## tetragonal WO3 (P4/ncc), substitutional Li on the W site, 1 in 8
r²SCAN results
remark: doubtful: the moment doesn't fit the electron count, so bands are partly filled on this k-mesh
M_tot per cell: 2.546 Bohr magnetons
highest spin magnetic moment among all atomic sites: 0.629 Bohr magnetons

## Pt6AuGa (P4/mmm)
HSEsol results
electronic density of states near the Fermi level (within about 0.4 eV): 0.687 states/eV per atom

## ZrCuAl2 (P4/mmm), substitutional Ga on the Al site, 1 in 16
r²SCAN results
electronic density of states near the Fermi level (within about 0.4 eV): 0.377 states/eV per atom

## Ir2AuZn3 (Cmmm), neutral Au-on-Ir antisite, 24-atom cell
LDA results
electronic density of states near the Fermi level (within about 0.4 eV): 0.279 states/eV per atom

## TaV5C6 (C2/m), (010) slab, 8.9 Å film
r2SCAN+D3(BJ) results
E_vac − E_F: 4.37 eV

## SrCaIr3Rh (R3m)
PET-MAD-S 1.6 (machine-learned potential) results
arithmetic mean of the Voigt and Reuss shear moduli: 53.67 GPa
E_VRH: 143.5 GPa
highest Gamma-point phonon wavenumber of the calculated cell: 207.5 cm^-1
enthalpy of mixing ΔH_mix from the R-3m end members Sr2Ir3Rh and Ca2Ir3Rh: 12.86 meV/atom
Poisson's ratio (Hill): 0.337
polycrystalline longitudinal sound velocity: 4.233 km/s

## cubic SrTiO3 (Pm-3m), substitutional Ce on the Sr site, 12.5% Ce
r²SCAN results
remark: doubtful: the moment doesn't fit the electron count, so bands are partly filled on this k-mesh
M_tot per cell: 0.685 Bohr magnetons
highest spin magnetic moment among all atomic sites: 0.928 Bohr magnetons

## CrNiP (Pnma)
optPBE-vdW results
remark: not the ground state
electronic density of states near the Fermi level (within about 0.4 eV): 0.922 states/eV per atom
spin polarisation near the Fermi level: 12.77 %
highest spin magnetic moment among all atomic sites: 1.244 Bohr magnetons

## Mn4FeGe3 (P-31m), neutral missing Mn atom (8-fold site), 32-atom cell
r²SCAN results
electronic density of states near the Fermi level (within about 0.4 eV): 0.463 states/eV per atom
spin polarisation near the Fermi level: -24.44 %
M_tot per cell: 57.79 Bohr magnetons
highest spin magnetic moment among all atomic sites: 3.596 Bohr magnetons

## CePd2Si2, (100) film, about 8 Å thick, with Ca for the outermost Ce
r²SCAN results
magnetization M: 0.06 μB/atom

## Ga3Al2As2Sb3 (I-4m2)
PBEsol results
Debye characteristic temperature from elastic data: 290.8 K

## Sr2InSn (Fm-3m), neutral missing Sr atom, 32-atom cell
PBEsol results
electronic density of states near the Fermi level (within about 0.4 eV): 0.580 states/eV per atom